{"compound": "La3Cu", "space_group": "P4/mmm", "system": "(110) surface, 12.8 Å film", "method": "LDA", "WF [eV]": 3.0}
{"compound": "HfZr3Bi4", "space_group": "Pmmn", "method": "MS0", "density of states within about 0.4 eV of the Fermi energy [states/eV per atom]": 0.578}
{"compound": "Y4IrIn", "space_group": "F-43m", "system": "Ru substituting for Ir, 1 in 4", "method": "r2SCAN", "substitution energy E_sub [eV]": 1.3}
{"compound": "monoclinic Zr₃TiNi₄In₂Sb₂", "space_group": "C2", "method": "HSE06", "calculated density [g cm⁻³]": 7.740, "mean distance to the closest neighbouring atom [Å]": 2.589, "a [Å]": 8.540, "cell length b [Å]": 12.10, "cell length c [Å]": 6.039, "angle between the a and c axes of the conventional cell [deg]": 134.9}
{"compound": "trigonal SiGe", "space_group": "P3m1", "method": "MS2", "calculated largest spacing between adjacent energy levels near the Fermi level [eV]": 0.770, "calculated E_gap (HOMO-LUMO) [eV]": 0.770, "experimental value": "Si0.5Ge0.5 (alloy, amorphous): optical gap 1.43 eV (film, hydrogenated a-Si,Ge:H, about 50 at.% Ge, magnetron sputtered, Tauc plot)"}
{"compound": "Sr6Pt2Au", "space_group": "P-31m", "system": "(11-20) surface, 11.1 Å film", "method": "SOGGA", "remark": "doubtful: it includes the strain energy of another functional's geometry", "surface formation energy [J m⁻²]": 0.6}
{"compound": "cubic Ni₃Si", "space_group": "Pm3̄m", "method": "optB86b-vdW", "density of states within about 0.4 eV of the Fermi energy [states/eV per atom]": 0.636}
{"compound": "triclinic BaPtS₆", "space_group": "P1̄", "system": "neutral Pt_S defect (next to 1 Pt and 1 S), relative to the pure elements, supercell of 24 atoms", "method": "HSE06", "remark": "doubtful: it includes the strain energy of another functional's geometry", "defect formation enthalpy ΔHf [eV]": 1.6}